[r²SCAN+rVV10 shifted to the HSE06 gap] CsMoNaS₄ (P2₁/m): principal index of refraction at λ = 589 nm with vibration direction 47° from c = 2.62, n (λ = 589 nm, E at 26° to a) = 2.70, index of refraction for b-polarized light (589 nm) = 2.75
[r²SCAN+rVV10] C₄H₆N₂O₄S (P1̄): occupation n_2p per C atom = 2.6, occupied C 2p band centre relative to the VBM = -5.06 eV, occupation n_1s per H atom = 0.6, occupied H 1s band centre relative to the VBM = -6.38 eV, occupation n_2p per O atom = 4.9, occupied O 2p band centre relative to the VBM = -2.69 eV
[DFT (r2SCAN)] bcc palladium: small-sphere absorption in water over the 400–700 nm range = 18 μm²/μm³, small-sphere absorption in water over the 700–1350 nm range = 2.6 μm²/μm³
[DFT (r2SCAN)] AsAuC₂Zr₄ (P6̄m2): plasma frequency ωp = 3.09 eV, rms electron group velocity at EF = 3.68 ×10⁵ m/s, ρλ = 21.0 ×10⁻¹⁶ Ω m², ħω_p,min = 1.45 eV, ħω_p (max) = 3.64 eV, ρλ product along the best axis = 15.0 ×10⁻¹⁶ Ω m²
[r²SCAN + SOC] Cr₂NPtV (P4/mmm): MAE per unit volume = -4.69 MJ/m³, magnetocrystalline energy = -0.88 meV per magnetic atom
[DFT (r2SCAN)] Au₄Ba (I4/mmm): spectral reflectance R(λ) at 450 nm = 40 %, spectral reflectance R(λ) at 550 nm = 48 %, spectral reflectance R(λ) at 633 nm = 56 %, spectral reflectance R(λ) at 650 nm = 59 %
[hybrid DFT (HSE06)] CuRhSe₂ (R3̄m): calculated direct gap Eg^dir = 1.86 eV, calculated Eg (with SOC) = 0.78 eV, calculated lowest direct energy gap with spin–orbit effects = 1.80 eV
[r²SCAN+U shifted to the HSE06 gap] F₈In₂MoNa (C2/m): long-wavelength limit of the optical refractive index n∞ = 1.65, ε∞ = 2.71, n at 589 nm = 1.69, long-wavelength birefringence = 0.140, birefringence at a wavelength of 589 nm = 0.192, constringence = 18
[DFT (r2SCAN)] Al₇PtSr₂ (P4̄m2): small-sphere absorption in water over the 400–700 nm range = 13 μm²/μm³, small-sphere absorption in water over the 700–1350 nm range = 5.3 μm²/μm³
[r²SCAN shifted to the HSE06 gap + SOC] beta-BiKP₂Se₆: long-wavelength limit of the optical refractive index n∞ = 2.87, ε∞ = 8.23, n at 589 nm = 3.66, long-wavelength birefringence = 0.087, birefringence at a wavelength of 589 nm = 0.230, photon energy at which the direct absorption coefficient reaches 1 μm⁻¹ = 1.97 eV
[DFT (r2SCAN)] Ni₉Si₂Zn (P4/mmm): d ln M/d ln V = 1.29, K = 221 GPa
[DFT (r2SCAN)] MnNiZn (Imm2): mean atomic volume = 13 Å³ per atom
[DFT (r2SCAN)] AgSc₂Se (Cmcm): calculated bandgap = 0.0 eV
[r²SCAN+rVV10] C₁₆H₁₂N₂O₅ (P1̄): occupation n_2p per C atom = 2.6, occupied C 2p band centre relative to the VBM = -5.29 eV, occupation n_1s per H atom = 0.6, occupied H 1s band centre relative to the VBM = -6.25 eV, occupation n_2p per O atom = 4.5, occupied O 2p band centre relative to the VBM = -4.18 eV
[r²SCAN+rVV10] C₆H₆Li₂O₆ (C2/m): mean Bader atomic volume of lithium = 3.1 Å^3, mean Bader atomic volume of hydrogen = 3.6 Å^3, mean Bader atomic volume of carbon = 7.8 Å^3, mean Bader atomic volume of oxygen = 16.5 Å^3
[r²SCAN+rVV10] As₄Ca₂PaPu (P2/m): Fermi-level density of states g(EF) in the presence of SOC = 0.10 per eV per atom